First-principles data

| Crystal | Space group | Case | Functional | Remark | Result |
|---|---|---|---|---|---|
| antipolar orthorhombic Pbca ZrO2 with a barium cation fraction of 3.12% and a compensating oxygen-vacancy concentration of 1.56% of O sites | - | clamped to the polar phase's (001) plane at +3% biaxial strain, in its own lowest orientation, one quasi-random Zr31BaO63 cell | r²SCAN+rVV10 | not checked against measurements | smallest pseudocubic lattice constant 4.924 Å; pseudocubic lattice parameter bpc, with apc ≤ bpc ≤ cpc 5.214 Å; length of the longest pseudocubic cell edge 5.450 Å |
| Cl at an interstitial site in amorphous In-Ga-Zn oxide (In:Ga:Zn = 1:1:2 at. ratio) | - | at a site where it rests at charge -1 as a chloride ion, with Cl bonded to Zn at 2.42 Å, Zn at 2.57 Å, Zn at 2.78 Å, In at 2.90 Å, Fermi level at the conduction band minimum, against ½Cl2 | HISS | a learned potential made the glass; not checked against measurements; one site in one model | defect formation energy, q = -1 -0.85 eV |
| reaction 2 Co(CH2CHCH2)(CO)3(g) + SiH2Cl2(g) → Co2Si(s) + C2H4(g) + 2 C2H2(g) + 6 CO(g) + H2(g) + 2 HCl(g) | - | - | ωB97M-V with measured sublimation enthalpies and rev-vdW-DF2's formation energy of the solid | this method missed its lab check | ΔH_rxn(298 K) 4.34 eV |
| *CCHCHCHCCH2CH2CHO + *O → *CCHCHCHCCH2CH2CO + *OH on Rh(111) | - | - | harmonic transition-state theory on rev-vdW-DF2 | this method missed its lab check on barriers | log10 of the forward rate constant in site⁻¹ s⁻¹ at 200 °C and unit coverages 4.6; log10 of the forward rate constant in site⁻¹ s⁻¹ at 300 °C and unit coverages 6.2; log10 of the forward rate constant in site⁻¹ s⁻¹ at 400 °C and unit coverages 7.3; 300 °C reverse rate constant per site at unit coverages, log10(k/s⁻¹) 2.1 |
| the gas-phase dissociation GeMeF2 → GeMeF + F | - | - | B2GP-PLYP-D3(BJ)//ωB97X-D3(BJ) | not checked against measurements | ΔE_diss(0 K) 3.88 eV |
| amorphous Ga-Zn oxide (Ga:Zn = 1:1) | - | Ga atom (neighbours O at 1.83, 1.85 and 1.91 Å; H at 1.56 Å; nearest metal Zn at 2.85 Å; 1.56 Å from the defect) at interstitial H (charge -1; as H on metal; nearest metals Ga at 1.6 Å, Zn at 2.4 Å, Ga at 3.0 Å, Ga at 3.2 Å and Zn at 3.3 Å) | LAK on r²SCAN geometries | such values missed their lab check; a learned potential made the glass; usually not the lowest form at this charge | nuclear quadrupole coupling constant C_Q of ⁷¹Ga -20.9 MHz; quadrupole asymmetry parameter η 0.88 |
| clean (10-10) surface of AlN | - | Si atom (in F3Si; bonded to 3 F, and to N of the surface) of reacted SiF4 (split into F3Si (on Al and N) and F (on Al)), coverage 1.08 per nm² | r²SCAN on r²SCAN+rVV10 geometries | other products may be lower | ground-state Bader charge of Si 3.20 e; Bader charge of Si with the core hole (hole charge included) 3.35 e; number of electrons gained by the adsorbate on core-hole formation from Bader analysis, which overestimates the charge transfer 0.45 |
| BN | F-43m, cubic | in tension along [110], other stresses relaxed | r2SCAN | - | bond distance r_B–N (bond with the largest elongation, ε_tensile = 12.5%) 1.694 Å |
| gas-phase dissociative ionization e⁻ + HfCl3(NEt2) → HfCl2(NEt2) + Cl⁺ + 2 e⁻ | - | - | B2GP-PLYP-D3(BJ)//ωB97X-D3(BJ) | not checked against measurements | thermodynamic threshold energy at 0 K 18.26 eV |
| 4H-SiC | - | substitutional B impurity at the C site adjacent to an O interstitial, 4H polytype, charge +2, spin 1/2, on the quasi-cubic site of C, about Cs symmetry, nucleus: O with 1 B at 1.32 Å and 2 Si at 1.80 to 1.83 Å, part of the defect, 1.32 Å from the atom with the most spin | PBEsol on HSE06 geometries | - | isotropic hyperfine parameter a for ¹⁷O -4.72 MHz; b(¹⁷O) in A∥ = a + 2b -18.3 MHz; ¹⁷O quadrupole coupling constant 6.00 MHz; site spin magnetisation (Voronoi-cell integration) 0.102 electrons |
| amorphous InGaZnO4 of low density (4.75 g/cm³) | - | O atom (bonded to 1 In and 2 Ga; 2.97 Å from the defect) at an O vacancy holding one H (charge +1; as H on metal; the missing O was bonded to 1 In, 1 Ga and 2 Zn; nearest metals Zn at 1.7 Å, Zn at 1.9 Å, Ga at 2.2 Å, In at 2.5 Å and Zn at 3.1 Å) | r2SCAN | such values missed their lab check; a learned potential made the glass | ¹⁷O quadrupole coupling constant (C_Q) 6.28 MHz; quadrupole asymmetry parameter η 0.04 |
| amorphous In-Ga oxide (In:Ga = 1:1) | - | mean spectrum of 8 random O atoms, defect-free, quenched sample 3, 1 eV broadening, energy scale calibrated to ZnO's measured peak | r²SCAN with a full core hole | not checked against measurements; a learned potential made the glass | X-ray absorption cross-section σ at O K-edge peak 1 of 2 1.02 Mb; peak absorption cross section at the oxygen K edge (2nd peak out of 2) 0.82 Mb |
| the Σ59 (553)[1-10] symmetric tilt grain boundary in rock-salt TaC | - | - | PBEsol | not checked against measurements | grain boundary formation energy 2.246 J/m^2 |
| gas-phase reaction CrI2 → CrI + I | - | - | a collision-limit estimate on ωB97M-V//PBE0-D3(BJ) | not checked against measurements | log10 of the upper limit to the high-pressure-limit rate constant (s⁻¹) at 200 °C -8.8; log10 of the upper limit to the high-pressure-limit rate constant (s⁻¹) at 300 °C -4.6; log10 of the upper limit to the high-pressure-limit rate constant (s⁻¹) at 400 °C -1.6 |
| H3PO4-assisted Si-N hydrolysis step in aqueous etching of SiBN (modeled by the Si(OH)3-NHBH2 cluster) | - | 3 further explicit waters, etchant at 1 mol/L, direct path with no adduct | r²SCAN-D4/SMD//B3LYP-D4 | this method missed its lab check; ωB97M-V's Si-N barriers are far below those from measured etch rates | ΔG‡ at 25 °C (maximum rise in G from the reactants or any prior minimum) 91.7 kJ/mol; per-bond log10 TST rate (rate in s⁻¹) for 1 M etchant at T = 25 °C -3.3 |
| isolated neutral Mg–Br diatomic system | - | lowest electronic state found, relative to the separate atoms | scalar-relativistic CCSD(T) | not checked against measurements | interatomic potential at 0.5 Å 869.0 eV; interatomic potential at 0.7 Å 295.9 eV; interatomic potential at 0.8 Å 179.0 eV; interatomic potential at 0.9 Å 114.0 eV; interatomic potential at 1 Å 76.00 eV; interatomic potential at 1.1 Å 52.23 eV |
| gaseous BMe(AsH3) | - | name: (arsine)(methyl)boron | ωB97M-V//ωB97X-D3(BJ) | the ion is at best metastable | B 2p AO contribution to the excess-electron MO (optimized anion) 50 %; H 1s AO contribution to the excess-electron MO (optimized anion) 26 %; As 4p AO contribution to the excess-electron MO (optimized anion) 10 %; excess-electron orbital weight outside the occupied free-atom shells (relaxed anion) 12 %; r_rms (added-electron orbital, anion at its optimized geometry) 2.5 Å |
| a-Al2O3 (7.2 OH/nm²) | - | reaction [C5H9O2]* + Mo(CO)6 → [C5H9O2]Mo(CO)5* + CO at a full inhibitor layer of pivalic acid (bound by tBuCOOH + OH* → C5H9O2* + H2O; 3.6 per nm²), less one molecule per cell,, 1.11 nm² cell, gas at 10 Pa | transition-state theory on HSE06-D3(BJ)//r²SCAN+rVV10 | not checked against measurements; one patch of a glass that a learned potential made; the slab has a lower form; with estimated vibrations | log10 of the site-normalised net rate (s⁻¹) at 150 °C, parallel reactions not considered -15.6; log10 of the site-normalised net rate (s⁻¹) at 250 °C, parallel reactions not considered -12.7; log10 of the site-normalised net rate (s⁻¹) at 350 °C, parallel reactions not considered -10.7 |
| formation of [Ga(C4H5NO2)(OH)(H2O)4]²⁺ from [Ga(H2O)6]³⁺ and C4H4NO2⁻ in aqueous solution with release of H2O | - | ligand, in any protonation state: succinimidate | r²SCAN-D4/SMD//B3LYP-D4 with 12 explicit outer waters | the same calculation in ωB97M-V/SMD missed its lab check; the method's mean absolute error on like measurements is 1.9 log units; a structure keeps a stray imaginary mode | log10 of the stability constant at 25 °C 5.4 |
| alpha-quartz SiO2 | P3221 | interstitial C, net spin 1 μB at charge +1 and 0 μB at charge 0 | HISS | one charge is never the lowest (negative U); the same atoms are lower as another defect | ΔQ (+1/0) 1.62 amu^½ Å; maximum atomic displacement between charge states +1 and 0 0.12 Å |
| gaseous antimony triiodide (SbI3) | - | Sb atom (bonded to 3 I), isolated molecule | r²SCAN+rVV10 | - | d(Sb–I) 2.73 Å |
| clean Mo(110) surface | - | Hf atom (in Cl3Hf; bonded to 3 Cl, and to 4 Mo of the surface) of the adsorbed product of the step HfCl4 → HfCl3* + Cl*, coverage 0.89 per nm² | r²SCAN+rVV10 | the product may have lower forms | min. Hf-Cl bond distance 2.34 Å; longest Hf-Cl bond distance 2.43 Å; minimum adsorbate–substrate bond length d(Hf–Mo) 2.75 Å; longest Hf–Mo bond length to the surface 3.28 Å; vertical offset Δz from the highest non-H atom of the pre-adsorption surface 2.4 Å |
| clean NiSi(010) (Pnma setting, b the shortest axis) | - | reaction Ru(tmm)(CO)3 → Ru(tmm)(CO)2* + CO* (with further changes of bonds; Ru(tmm)(CO)3 = tricarbonyl(trimethylenemethane)ruthenium), 1.13 nm² cell | rev-vdW-DF2//r²SCAN+rVV10 | not checked against measurements; other bonds change too; the slab has a lower form | ΔEr for forming the adsorbed products from the non-interacting reactants -1.78 eV |
| the reaction CO2* → CO* + O* on W(110) | - | - | RPBE//rev-vdW-DF2 | not checked against measurements | ΔrE for separately adsorbed species -1.56 eV |
| non-crystalline In–Ga–Zn oxide with [In]:[Ga]:[Zn] = 1:3:6 | - | Ga atom (bonded to 4 O; 3.67 Å from the defect) at an O vacancy (charge +2; the missing O was bonded to 1 Ga and 3 Zn; nearest metals Zn at 2.1 Å, Zn at 2.4 Å, Ga at 2.5 Å, Ga at 2.9 Å and Zn at 3.2 Å) | r2SCAN | not checked against measurements; a learned potential made the glass; the structure isn't a minimum in HSE06; includes a lasting rearrangement of the glass; without the cell's charged background, about 0.2 eV higher per unit of positive charge; with the core hole its sign may differ | initial-state ΔBE(Ga 1s) vs. the Ga mean in the defect-free film -0.43 eV; initial-state Ga 1s core-level binding energy shift relative to the same atom in the defect-free structure -0.21 eV |
| oxygen interstitial (O_i) in amorphous In-Ga oxide with In:Ga = 3:1 | - | at a site where it rests at charge 0 as a peroxide ion, with O bonded to Ga at 1.90 Å, In at 2.24 Å, In at 2.45 Å, and O bonded to In at 2.18 Å, In at 2.28 Å | HISS | a learned potential made the glass; not checked against measurements, and a related check on crystals missed; a single hole may be bound too weakly; one site in one model | U_eff -1.47 eV |
| CH2CHCHCH2/Ir(111) adsorption system | - | - | detailed balance with unit sticking on rev-vdW-DF2 | this method missed its lab check on binding energies | log10 of the rate constant for desorption in s⁻¹ at 200 °C -6.4; log10 of the rate constant for desorption in s⁻¹ at 300 °C -2.0; log10 of the rate constant for desorption in s⁻¹ at 400 °C 1.0 |
| Co | P6_3/mmc, hexagonal | (0001) cleavage through a layer of substitutional Nb on Co sites, 4.78 Nb per nm² or 1 per 4 primitive cells of the plane, neutral cell, cut between atomic planes 1.98 Å apart | r²SCAN on rescaled PBEsol geometries | not checked against measurements | energy per unit cross-sectional area to cleave into two relaxed surfaces 4.23 J/m^2 |
| C49 TiSi2 | - | - | PBEsol | not checked against measurements | resistivity–mean free path product for transport along a, constant-λ approximation 17.2 ×10⁻¹⁶ Ω m²; product of bulk resistivity and electron mean free path for current along b, with constant mean free path 40.0 ×10⁻¹⁶ Ω m²; ρ₀λ product along c (constant mean free path approximation) 17.1 ×10⁻¹⁶ Ω m²; product of bulk resistivity and electron mean free path, averaged over current directions, with constant mean free path 21.2 ×10⁻¹⁶ Ω m² |
| Si(111), with one H on each top Si atom | - | etch step (*Si)3Si• + CF3I(g) → (*Si)3SiI + CF3(g) (the dangling bond taking I from CF3I), 1.15 nm² cell | HSE06-D3(BJ)//r²SCAN+rVV10 with a ωB97M-V cluster correction | r2SCAN+rVV10 missed its lab check on barriers; a barrierless path may exist; semilocal DFT tends to lower or remove radicals' barriers | activation energy from the adsorbed state 0.55 eV; barrier height relative to the separated reactants 0.20 eV; E(TS) − E(adsorbed products) 1.08 eV; overall Ea (max. rise from any state to a later one, incl. desorption) 0.55 eV |
| Al3Zr | Pm-3m, cubic | zirconium-on-aluminum-site plus aluminum monovacancy pair | PBEsol | the same calculation in r2SCAN missed its lab check on diffusion in compounds | E_f,eff (300 °C, stoichiometric composition) 1.62 eV |
| otherwise hydrogen-covered silicon (001)-(2×1) surface | - | reaction SiHCl(g) → SiHCl* (addition to dangling bonds; the Si atom bridges the two sites) at the two atoms of one dimer (bare Ge and bare Ge), 2.36 nm² cell | RPBE//r²SCAN+rVV10 | r2SCAN+rVV10 missed its lab check on barriers; a barrierless path may exist | activation energy from the adsorbed state 0.16 eV; transition state energy with respect to the isolated reactants -1.02 eV |